DFT results

compound	space group	functional	DOS(E_F) [per eV per atom]
Cr1 Cu1 Hf1 S4	P2₁/m, No. 11	r2SCAN	0.24